DFT results

DFT (r2SCAN) predicts that planar-constrained hexagonal h-GaN with 4.17% of the cations replaced by Li and 8.33% by Si (zero stress, one Ga₄₂Si₄Li₂N₄₈ special quasirandom structure (SQS)) (remark: not checked against measurements) has a total energy relative to the wurtzite structure of 474.3 meV per formula unit.
r2SCAN ΔSCF predicts that a Ga atom (with a share of the trapped electrons; neighbours O at 1.86, 1.90, 1.99 and 2.11 Å; nearest metal In at 2.65 Å; 3.57 Å from the defect) at interstitial H (charge -1; as a hydroxyl; nearest metals Zn at 2.6 Å, Zn at 2.6 Å, Zn at 2.6 Å, Ga at 2.7 Å and Zn at 2.7 Å) in amorphous In-Ga-Zn oxide (In:Ga:Zn = 1:3:6) (remark: not checked against measurements; a learned potential made the glass; metals trap two of the electrons, and in HSE06 such forms are almost never as stable as charge +1; includes a lasting rearrangement of the glass; without the cell's charged background, about 0.2 eV higher per unit of positive charge) has an EB(Ga 2p) − ⟨EB(Ga 2p, defect-free film)⟩ of -0.50 eV.
r2SCAN+rVV10 gives an O atom (in C4H12NO3Si; bonded to O and C; accepting an H bond from O) of the adsorbed product of the step O-SiH2(NEt2)* + O3 → O-SiH2(NEtCHMe-OOOH)* (earlier: SiH2(NEt2)2 binds at O-H and loses NEt2 as HNEt2) on α-cristobalite SiO₂(101) surface with 4.9 single silanol groups per nm² (adsorbed at an areal density of 0.61/nm²) (remark: the product may have lower forms) a bonded O–O distance of 1.45 Å, an interatomic distance between bonded O and C atoms of 1.49 Å, a H-to-acceptor distance in the hydrogen bond received from oxygen of 1.85 Å and a height above the topmost non-hydrogen atom of the adsorbate-free surface of 1.8 Å.
rev-vdW-DF2 gives the reaction cyclo[CCHCHCHCH]* → CHCHCHCHC* on Al/Cu-terminated θ-CuAl2(101) (remark: not checked against measurements) a reaction energy with each species adsorbed separately of 0.63 eV.
optB88-vdW on rev-vdW-DF2 geometries gives an ordered monolayer of the phosphonic acid C6H2F5O3P (R-PO(OH)2 → RPO3H* + ½ H2, R = pentafluorophenyl) on clean Pt(111) (4.28 × 10¹⁴ molecules/cm², 2 per cell) (remark: this kind of calculation missed its lab check; such changes were mostly too negative; noisy by about 0.05 eV) a coating-induced work function change of -0.36 eV.
LDA on PBEsol geometries predicts that randomly placed Zn atoms on Cu sites in Cu (Fm-3m) (25.0 per 100 lattice sites) has a DOS at EF of 0.30 states/(eV atom).
HISS gives nitrogen incorporated in place of oxygen in an amorphous In-Ga-O network (In-to-Ga ratio of 1 to 5) (remark: a learned potential made the glass; not checked against measurements, and a related check on crystals missed) a width (standard deviation) of the distribution over sites of V_O filling energies (from half a molecule of N₂, charge going from 0 to -1, EF = E_CBM) of 0.67 eV.
DFT-PBEsol gives Cu substituting for Si at the coincidence interface of B20 CoSi(001) with O-terminated α-quartz SiO2(0001) (one solute atom per 1.54 nm², matched at 8:7 surface cells, rotated by 0°, SiO2 strained by 2.9% and 1.8%) (remark: not checked against measurements; an idealized interface, with no sites tried inside the SiO2; the partner has distorted; the host has moments that may be an artifact; the interface was relaxed in a higher electronic state) a min E_seg vs. substitutional solute in bulk CoSi (E_seg < 0: segregation favored) of -0.78 eV.
LAK on r2SCAN geometries gives an O atom (bonded to 2 Ga and 2 Zn; 3.14 Å from the defect) at interstitial H (charge -1; as H on metal; nearest metals Zn at 1.6 Å, Zn at 1.7 Å, Zn at 2.8 Å, Ga at 3.0 Å and Zn at 3.1 Å) in amorphous GaZnO_x (Ga/Zn = 2/1) (remark: such values missed their lab check; a learned potential made the glass; usually not the lowest form at this charge) a ¹⁷O NMR quadrupolar coupling parameter C_Q of 2.46 MHz.
DFT-PBEsol predicts that the band of the antisymmetric Si-H stretch of SiH3 bonded to Si (one mode per cell) at the reacting site after the step Si2H6(g) → Si2H5* + H* (at two bonded surface atoms (bare Si and bare Ge)) on H-terminated Si(110) (apart from the reaction site) (1.3 nm² surface cell) (remark: not checked against measurements; the product may have lower forms; rough, from few k-points) has a per-cell infrared absorption intensity summed over x and y in the surface plane of 87 km/mol.
r2SCAN+rVV10 gives single S atom on free-standing 1L h-BN with a four-atom vacancy of one N plus its three first neighbours (remark: not checked against measurements; roughly relaxed, and needn't be a minimum or a saddle) a ΔE vs free atom at the neck of the widest channel of -2.77 eV.
HSE06-D3(BJ)//r2SCAN+rVV10 with a ωB97M-V cluster correction gives the etch step (*Ge)(*GeF)2GeF + F(g) → (*GeF)2GeF2 + *Ge• (F• breaking the Ge-Ge back bond) on Ge(110) with one F on each top Ge atom (1.36 nm² supercell) (remark: not checked against measurements) an energy of reaction, separated reactants to product of -2.86 eV.
optB88-vdW on rev-vdW-DF2 geometries gives an ordered monolayer of the thiol C6H5F9S (R-SH → RS* + ½ H2, R = 1H,1H,2H,2H-perfluorohexyl) on bare Ru(0001) (2.27 molecules per nm², 1 per cell) (remark: this kind of calculation missed its lab check; such changes were mostly too negative; noisy by about 0.05 eV) a coating-induced work function change of -1.08 eV.
DFT (r2SCAN) gives an O atom (bonded to 3 In and 1 Zn at 2.04 to 2.27 Å) in amorphous InZnO_x (In/Zn = 2/1) (defect-free quenched configuration #8) (remark: such values missed their lab check; a learned potential made the glass) a ¹⁷O NMR quadrupolar coupling parameter C_Q of 2.23 MHz and an electric-field-gradient (EFG) asymmetry η of 0.23.
HSE06 on r2SCAN+rVV10 geometries predicts that antipolar orthorhombic (Pbca) HfO2 with Y on 6.25% of the cation sites and compensating vacancies on 1.56% of the O sites (clamped to the polar phase's (001) plane at -1% biaxial strain, in its own lowest orientation, one quasi-random Hf30Y2O63 cell) (remark: not checked against measurements) has a computed band-gap energy (counting any defect levels) of 5.53 eV.
HSE06 on r2SCAN geometries gives an H atom (neighbours Ga at 1.82 Å (which has 4 O), Ga at 1.85 Å (5 O); nearest O at 2.64 and 2.69 Å) at an O vacancy holding one H (charge 0; as H on metal; the missing O was bonded to 2 Ga; nearest metals Ga at 1.7 Å, Ga at 2.1 Å, Ga at 2.7 Å, Zn at 2.8 Å and Zn at 3.1 Å) in a-In–Ga–Zn–O with cation ratio In:Ga:Zn = 1:4:1 (remark: a learned potential made the glass; it may ionize in a larger cell; this form is never the stable one in HSE06) an atomic s spin population ρs in the PAW sphere of 0.032 electrons.
DFT (r2SCAN) gives an In atom (with a share of the trapped electrons; neighbours O at 2.15, 2.31, 2.32, 2.51, 2.55 and 2.65 Å; nearest metal In at 2.95 Å; 2.65 Å from the defect) at interstitial H (charge -1; as a hydroxyl; nearest metals Ga at 2.4 Å, Ga at 2.5 Å, Zn at 2.5 Å, In at 2.7 Å and In at 2.7 Å) in amorphous In-Ga-Zn oxide (In:Ga:Zn = 3:2:1) (remark: not checked against measurements; a learned potential made the glass; it may ionize in a larger cell; metals trap two of the electrons, and in HSE06 such forms are almost never as stable as charge +1; without the cell's charged background, about 0.2 eV higher per unit of positive charge; with the core hole its sign may differ) an initial-state In 1s core-level binding energy shift relative to the In average in the defect-free film of 0.44 eV and a change in the atom's initial-state In 1s binding energy on introducing the defect of 0.36 eV.
PBEsol on r2SCAN+rVV10 geometries predicts that perovskite SrHfO₃ with 1 Bi and 1 K co-substituted on the Sr site in 8 formula units (unstressed, most stable arrangement identified, Pm space group, pseudo-cubic notation with a ≤ b ≤ c) (remark: not checked against measurements) has an a-axis Born effective charge averaged over the Sr atoms of 2.45 e, an avg. Sr Born effective charge (BEC, bb component) of 2.55 e, an average c-axis Born charge of strontium of 2.59 e, an a-axis Born effective charge averaged over the Bi atoms of 4.44 e, an avg. Bi Born effective charge (BEC, bb component) of 4.70 e and an average c-axis Born charge of bismuth of 4.11 e.
DFT (r2SCAN) gives B at the Σ3 (112)[11̄0] symmetric tilt grain boundary (coherent twin) in bcc W (interstitial, 1.36 solute atoms/nm²) a minimum B-W distance of 2.08 Å, a net Bader charge of the B solute atom of -1.30 e and a normal expansion relative to the clean grain boundary of 0.07 Å.
PBEsol on HSE06 geometries predicts that a Ti atom occupying a Hf lattice site (Ti_Hf) in o-HfO₂ (No. 29) (charge -1, spin 1/2, about C1 symmetry, nucleus: Ti with 7 O at 2.03 to 2.39 Å, part of the defect and with the most spin) (remark: transition-metal guests' couplings missed their lab check; the electron may be partly the host's own; the orbital term is left out, and may be large) has a ⁴⁷Ti anisotropic hyperfine coupling b (A∥ = a + 2b) of 15.7 MHz.
rev-vdW-DF2 with HSE06 band edges predicts that interstitial F (Fᵢ) in Bi₃SbTe₆ (No. 166) (ordered structure, atoms exchanged with the bulk elements) (remark: a lower state may be missing; not checked against measurements) has a formation energy (EF = Eg/2) of -2.32 eV and a lowest-formation-energy charge state at midgap of -1 e.
harmonic transition-state theory on optB88-vdW//rev-vdW-DF2 gives the splitting of surface-bound NH₃ into adsorbed NH₂ and one hydrogen adatom on the silicon-terminated (101̄2) face of TaSi₂ precovered with 7.9 nitrogen atoms per square nanometer (supercell area of 1.53 nm²) (remark: the same calculation in rev-vdW-DF2 missed its lab check on clean surfaces' barriers; the barrier may be too high, as the path starts above the reactants' lowest state; the surface itself rearranges; the layer rearranges into a higher form than its reference, and a lower one may exist; the search may have missed a lower arrangement of the layer; may include a further rebuilding of the surface; any barrier to entering the layer is left out) a log10(sr) at 300 °C, with sr the reactive sticking coefficient without blocking by the layer of -2.4.
r2SCAN+rVV10 gives the reaction B-N + H2S → B-SH + H-N of one molecule with one B-N bond in amorphous BN with sp² bonding (attack on the B of an BN3 unit at one 1.41 Å bond chosen for a low saddle point, leaving N shared by 3 B at 112° and 123° to that bond) (remark: this method missed its lab check on reaction energies; the glass is a bond-switching model; other bonds change too; the attacked bond doesn't fully break) a Gibbs free energy of reaction at 25 °C with each gas at 1 bar of 0.83 eV, a Gibbs free energy of reaction at 400 °C with each gas at 1 bar of 1.52 eV and a Gibbs free energy of reaction at 900 °C with each gas at 1 bar of 2.40 eV.
optB88-vdW//rev-vdW-DF2 predicts that HfCp2 adsorbed on Hf/N-terminated HfN(100) (remark: the same calculation in rev-vdW-DF2 missed its lab check) has an E_f [reference phases: Hf(s), CH₄(g), H₂(g)] of 8.76 eV.
hybrid DFT (HSE06) predicts that the Si vacancy plus 2 H near the interface of SiO₂ on Si₀.₇₅Ge₀.₂₅(001) pseudomorphic to Si (3.5 Å from interface 1 on the Si₀.₇₅Ge₀.₂₅ side) (remark: one site in one model) has a spin-only total magnetic moment of the supercell, charge state 0 of 0.00 μB.
rev-vdW-DF2 predicts that atomic F on the Ru/Si-terminated CsCl-type RuSi(110) surface (most favorable site of the most weakly adsorbed atom at a surface coverage of 9.6 F atoms per nm² (7 per supercell), the rest left on the surface) (remark: metastable, as a structure with another adatom moved lies lower) has a ν_min(F) (lowest of 3 modes, fixed host) of 178 cm⁻¹, a second lowest of the three F normal-mode frequencies in a rigid host of 239 cm⁻¹ and a vibrational wavenumber of F in the frozen host (highest of its three modes) of 560 cm⁻¹.
PBEsol on HSE06 geometries predicts that Li on Ga's site next to Sc on Ga's site in wurtzite GaN (P63mc) (charge 0, spin 1, about Cs symmetry, nucleus: Sc with 4 N at 2.02 to 2.11 Å, part of the defect, 4.61 Å from the atom with the most spin) (remark: not checked against measurements; the sign means little, as η is near 1) has a nuclear quadrupole coupling constant of ⁴⁵Sc of -10.2 MHz.
DFT (r2SCAN) predicts that an additional B atom in a-Ta₂N (in one cell, at the most stable site, with nearby atoms Ta 2.30, Ta 2.40, Ta 2.43, Ta 2.43, Ta 2.46, Ta 2.47, Ta 2.48, Ta 2.83 Å away) (remark: a most stable site has a host atom moved to another place, and a lower one may have been missed; a learned potential made the glass) has a boron vibrational wavenumber in the fixed host (lowest of three modes) of 435 cm⁻¹, a middle of the three B normal-mode frequencies in a rigid host of 468 cm⁻¹ and a vibrational frequency ν_max of B (highest of 3 modes, fixed host) of 608 cm⁻¹.
r2SCAN+rVV10 predicts that Pca2₁ ZrO₂ with an uncompensated oxygen-vacancy concentration of 3.12% of the O sublattice ((001) film at 0% biaxial strain, Zr32O62 cell, lowest unconstrained path found for polarization reversal in 32 formula units) (remark: not checked against measurements; a path that begins at a vacancy wasn't tried) has a polarisation switching barrier of 35.2 meV per formula unit.
HISS gives interstitial O in amorphous In-Ga-Zn-O with an In:Ga:Zn atomic ratio of 1:1:4 (site hosting a peroxo group at defect charge 0, one O having Zn and In neighbors at 2.00 and 2.20 Å respectively, its partner two Zn at 1.97 and 1.99 Å) (remark: a learned potential made the glass; not checked against measurements, and a related check on crystals missed; a single hole may be bound too weakly; one site in one model; includes a lasting rearrangement of the glass; a lower form of another sort isn't counted) a defect correlation energy U_eff of -0.83 eV.
r2SCAN+rVV10 gives the reaction Sn-O + HF → Sn-F + H-O of one molecule with one Sn-O bond in amorphous ZnSnO3 (at one 2.08 Å bond picked as typical, with the attacked Sn bonded to 6 O, and the leaving O to 2 Zn and 2 Sn at angles of 100°, 102° and 129° to the bond, in the product) (remark: a learned potential made the glass; other bonds change too; the molecule falls apart with no barrier; the attacked bond doesn't fully break) a leaving-group distance d(Sn–O_lg) at the attacked Sn of 2.17 Å, a Sn–F distance (attacked atom to the molecule's F) of 2.51 Å, a distance d(F–H) between the molecule's F and the H being transferred of 2.00 Å and an O(leaving)–H(transferred) distance of 0.98 Å.
RPBE//r2SCAN+rVV10 gives the reaction Al* + F* + CH3COOH(g) → Al(CH3COO)* + HF(g) at a top Al atom (originally bonded to 3 F and 3 O) on fluorinated α-Al₂O₃(0001), θ(F) = 10.2 nm⁻² (for a reconstructed variant of the surface, lateral cell area 1.37 nm²) (remark: not checked against measurements; the surface has many rebuilt forms, and lower ones may exist) a ΔE of ligand uptake of -0.87 eV.